{"formula": "β-Si3N4(0001) slab capped with 6.0 NH2/nm² and 6.0 NH/nm²", "case": "etch step (*N)2(*NH)ZrF + HF(g) + H2O(g) → (*N)2ZrF2···*NH2 + H2O(g) (HF adding across the Zr-N back bond (to *NH), with H2O as the proton's relay; Zr in place of the reacting Si atom; the site also has a dative bond to *NH), lateral cell size: 1.50 nm²", "xc": "r2SCAN+rVV10", "remark": "not checked against measurements", "simultaneous adsorption energy of both reactant molecules (below zero when bound) [eV]": -1.41, "ΔE_rxn with reactants and products at infinite separation [eV]": -1.77, "E(adsorbed products) − E(separated reactants) [eV]": -2.18, "desorption energy of the gas-phase product [eV]": 0.41}
{"formula": "oxygen vacancy (V_O) in the vicinity of the Si4O5N2/Si(001) interface", "case": "0.3 Å into the amorphous Si4O5N2 from interface 1, total charge 0, reaction: Si-Si + HF → Si-F + H-Si", "xc": "r2SCAN+rVV10 + transition-state theory with a kT/h prefactor", "remark": "one path at one site in one model; not checked against measurements", "decadic logarithm of the ZPVE-corrected rate constant of the reverse reaction in s⁻¹ at 125 °C": -19.6, "decadic logarithm of the ZPVE-corrected rate constant of the reverse reaction in s⁻¹ at 400 °C": -6.1}
{"formula": "gas-phase dissociation MeNHNH2⁺ → N2H3 + CH3⁺", "case": "parent molecule: methylhydrazine", "xc": "ωB97M-V//ωB97X-D3(BJ)", "remark": "not checked against measurements", "energy change on dissociation at 0 K [eV]": 5.01}
{"formula": "W(110) (clean surface)", "case": "reaction Hf(NMe2)4 → C8H23HfN4* + H* (by C-H scission; Hf(NMe2)4 = tetrakis(dimethylamido)hafnium) at a full inhibitor layer of 1,2-ethanedithiol (bound by ethanedithiol → C2H4* + 2 S* + H2; 2.0 per nm²), less one molecule per cell,, 10 Pa gas pressure, 1.48 nm² cell", "xc": "transition-state theory on optB88-vdW//r2SCAN+rVV10", "remark": "not checked against measurements; with estimated vibrations", "Arrhenius parameter Ea for the rate constant from the adsorbed state at 250 °C [eV]": 0.33, "log10 of the surface reaction rate constant relative to the adsorbed state, k in s⁻¹, T = 250 °C": 10.0, "log10 of the rate constant of the reverse reaction in s⁻¹ at 250 °C": 9.9, "log10 of the probability of reaction per gas-surface collision at 250 °C": 0.0}
{"formula": "CH2C(C)O* dissociation to CHC(C)O* + H* at the (111) surface of molybdenum", "xc": "RPBE//rev-vdW-DF2", "ETS − EIS, with the adsorbed reactant as initial state [eV]": 1.10}
{"formula": "aqueous oxidation of the Si-Si bond of Si(OH)3-SiH3 (a cluster model of silicon) by peracetic acid with HF", "case": "+3 explicit H2O, [preassociated etchant] = 1 M, stepwise oxidation", "xc": "r2SCAN-D4/SMD//B3LYP-D4", "remark": "this method missed its lab check; the change with temperature is unreliable", "base-10 logarithm of the per-bond Eyring rate in s⁻¹ at 80 °C and a pre-associated etchant concentration of 1 mol L⁻¹": 2.8}
{"formula": "clean (10-10)-oriented AlN surface", "case": "surface Al atom (bonded to 3 N, and to C of the adsorbate; 0.1 Å above the adsorbate-free surface's top heavy atom) beside reacted AlMe3 (split into C2H6Al (on Al and N) and CH3 (on Al)), coverage = 1.08/nm2", "xc": "PBEsol ΔSCF on r2SCAN+rVV10 geometries", "remark": "its lab check passed, but had no case like this; other products may be lower", "EB(Al 2p3/2) − EB(substrate Al 2p3/2) [eV]": -0.07}
{"formula": "gaseous SiH⁻", "case": "triplet, anion of: silylidyne radical", "xc": "r2SCAN-D4//ωB97X-D3(BJ)", "remark": "the singlet is spin-contaminated, so the true gap is probably about twice this", "singlet–triplet electronic energy gap (ES − ET) [eV]": 0.17}
{"formula": "N-doped 3C-SiC (F-43m) with 3.7% of the Si sites substituted (1.8×10²¹ cm⁻³)", "case": "periodic impurity array (q = 0), undoped r2SCAN latt. params., site sym. 3m, w/o SOC", "xc": "r2SCAN", "remark": "not checked against measurements; the valence band edge is ill-defined", "calculated average position of the spin-majority impurity-derived gap band with respect to the valence band top [eV]": 1.01, "calculated in-gap impurity band minimum above the VBM (majority spin) [eV]": 0.60, "calculated energy above Ev of the top of the majority-spin impurity band in the band gap [eV]": 1.33, "occupied fraction of the impurity-derived majority-spin gap states [%]": 100, "dopant (N) contribution to the spin-majority defect band in the gap [%]": 36, "in-gap IB weight on the NN atoms of N (majority spin, ↑) [%]": 33}
{"formula": "Sn(tBu)(NMe2)3 adsorbed on hydroxylated α-Al2O3(0001), with 15.3 bridging OH per nm²", "case": "non-dissociative adsorption, θ = 0.73 nm⁻²", "xc": "r2SCAN+rVV10", "remark": "not checked against measurements", "Ead (negative values indicate attraction to the surface) [eV]": -1.09}
{"formula": "Hf0.5Zr0.5O2 in the polar orthorhombic Pca2_1 structure with Al replacing 6.25% and Ce replacing 3.12% of the cations, charge-balanced by vacancies on 1.56% of the O sites", "case": "zero external stress, random alloy modelled by one Zr15Hf14Al2CeO63 SQS", "xc": "LDA", "average low-frequency dielectric constant at constant strain": 25.6, "static dielectric tensor component ε11 at fixed strain, with 1 along the long axis a": 20.9, "ε22^S (static)": 27.1, "εcc(0) at fixed strain, c being the polar axis": 28.7}
{"formula": "P42/nmc-phase Hf0.5Zr0.5O2 (tetragonal)", "case": "film constrained in plane to the (001) net of the polar phase, biaxially strained by 0%, own lowest-energy orientation, alloy modeled by one Hf16Zr16O64 SQS", "xc": "r2SCAN+rVV10", "cell volume normalised by the number of cation sites [Å3]": 33.49, "mean in-plane stress (tensile positive) [GPa]": 0.9}
{"formula": "perovskite SrTiO3 with 1 Sc for Ti and 1 interstitial H in 4 formula units", "case": "lowest arrangement found, stress-free, space group P1, pseudocubic axes a ≤ b ≤ c", "xc": "PBEsol", "remark": "not checked against measurements; omits the quantum motion that keeps real SrTiO3 non-polar; includes local shifts around the defects", "average Ti polar off-centering along a [Å]": 0.003, "polar displacement parallel to b averaged over titanium sites [Å]": 0.046, "average c-axis polar displacement of titanium atoms [Å]": 0.103}
{"formula": "4H-SiC (space group P6₃mc) in which Ge replaces 2.78% of the Si atoms (1.3×10²¹ cm⁻³)", "case": "periodically repeated neutral dopants, h site coordinated by 4 C, r2SCAN lattice constants of the pristine host, site symmetry 3m, no SOC", "xc": "r2SCAN", "remark": "not checked against measurements; another form is close in energy, and other methods may prefer it", "change in VBM energy due to doping, with the host atom cores as reference [eV]": 0.010, "valence-band-edge spectral weight after doping [%]": 99, "proportion of the VBM wavefunction residing on Ge [%]": 1.2, "CBM energy of the doped crystal relative to the pristine CBM, after alignment at the host cores [eV]": 0.023, "unfolded weight at the conduction band edge Ec [%]": 99, "percentage contribution of germanium to the conduction band minimum (CBM) [%]": 1.5}
{"formula": "a free-standing (100) film of 8 cation layers cut from tetragonal (P42/nmc) HfO2", "case": "indexed on a 3.6 × 3.6 × 5.2 Å cell, at -1.5% biaxial strain, bare", "xc": "HSE06 on r2SCAN+rVV10 geometries", "remark": "not checked against measurements; the film left that phase as it relaxed, and what it became depends on the search", "surface excess energy per unit area, averaged over both sides and referenced to the equally strained crystal [J/m²]": 1.170, "energy with respect to strain-free monoclinic bulk (P21/c) [meV per cation]": 498.4, "absolute electrostatic potential energy difference between the vacuum regions on either side of the slab [eV]": 0.00}
{"formula": "single gas-phase pair of neutral Zr and Os atoms", "case": "collision: head-on, energy: CM frame, electronic state: lowest found", "xc": "scalar-relativistic CCSD(T)", "remark": "not checked against measurements; less sure, as one determinant describes the pair poorly", "apsis of the collision at 1000 eV [Å]": 0.711}
{"formula": "single gas-phase pair of neutral Tc and Au atoms", "case": "collision: head-on, energy: CM frame, electronic state: lowest found", "xc": "scalar-relativistic Hartree-Fock", "remark": "not checked against measurements", "apsis of the collision at 1 eV [Å]": 2.135, "apsis of the collision at 3 eV [Å]": 2.011, "apsis of the collision at 10 eV [Å]": 1.784, "apsis of the collision at 30 eV [Å]": 1.517, "apsis of the collision at 100 eV [Å]": 1.213, "apsis of the collision at 300 eV [Å]": 0.973}
{"formula": "zinc-blende GaAs", "sg": "F-43m", "case": "As on Ga's site, charge +1, spin 1/2, about Td symmetry, nucleus: Ga with 4 As at 2.45 to 2.46 Å, 6.13 Å from the atom with the most spin, mean of 12 alike", "xc": "HSE06", "remark": "the isotropic part lacks core polarization", "gallium-69 contact hyperfine constant [MHz]": 20.4, "anisotropic part (A∥ − a_iso)/2 of the ⁶⁹Ga hyperfine interaction [MHz]": 1.02}
{"formula": "oxygen vacancy in amorphous Ga2O3", "case": "mean across samples", "xc": "HSE06", "remark": "a learned potential made the glass; not checked against measurements", "long-range diffusion barrier relative to the most stable site, q = +2 [eV]": 1.74}
{"formula": "tetragonal rutile tin dioxide", "case": "tantalum interstitial", "xc": "DD-RSH-CAM", "remark": "a lower state may be missing; a further charge may be stable; this method missed its lab check", "highest thermodynamically stable charge state [e]": 5, "q_min (lowest stable charge state) [e]": 0.00}
{"formula": "InGaZnO4 glass", "case": "reaction In-O + H2O → In-OH + H-O of one molecule with one In-O bond, attack at the In of one InO6 unit, on a typical 2.19 Å bond whose leaving O is shared by 4 In at 108°, 112° and 139° to it", "xc": "rev-vdW-DF2 on r2SCAN+rVV10 geometries", "remark": "barely checked against measurements; a learned potential made the glass; probably about 0.2 eV too low, to judge by coupled cluster on molecules; the search is unsure in glasses with a metal; the attacked bond doesn't fully break", "transition-state energy relative to the gas-phase molecule and pristine glass [eV]": 1.51}
{"formula": "MoSn2", "sg": "No. 180", "case": "r2SCAN-optimized geometry", "xc": "r2SCAN+SOC + Boltzmann transport with a constant mean free path", "remark": "not checked against measurements", "transverse orbital magnetoresistance ratio averaged over three axes for field times mean free path of 100 T nm [%]": 2.3, "transverse orbital magnetoresistance ratio averaged over three axes for field times mean free path of 1000 T nm [%]": 73, "longitudinal orbital MR ratio [ρ(B) − ρ(0)]/ρ(0) at Bℓ = 100 T nm, three-axis mean [%]": 0.81, "longitudinal orbital MR ratio [ρ(B) − ρ(0)]/ρ(0) at Bℓ = 1000 T nm, three-axis mean [%]": 16}
{"formula": "non-crystalline In–Ga–Zn oxide with [In]:[Ga]:[Zn] = 5:1:3", "case": "Zn atom (bonded to 4 O; 3.95 Å from the defect) at an O vacancy (charge +2; the missing O was bonded to 4 In; nearest metals In at 2.2 Å, In at 2.4 Å, In at 2.4 Å, In at 2.4 Å and Zn at 3.6 Å)", "xc": "HSE06 on r2SCAN geometries", "remark": "such values missed their lab check; a learned potential made the glass", "⁶⁷Zn NQCC (C_Q) [MHz]": -24.8}
{"formula": "solid Ti(NO3)4", "case": "molecular crystal, space group P21/c, 4 formula units per primitive cell", "xc": "r2SCAN+rVV10//rev-vdW-DF2", "remark": "the same calculation in rev-vdW-DF2 missed its lab check on differences between like compounds; melting and decomposition are ignored", "log10 of the -50 °C saturation vapor pressure in Pa": -5.1, "log10 of the 0 °C saturation vapor pressure in Pa": -1.3, "log10 of the 25 °C saturation vapor pressure in Pa": 0.1, "log10 of the 50 °C saturation vapor pressure in Pa": 1.3, "solid–vapour equilibrium temperature at 1 Torr [K]": 343}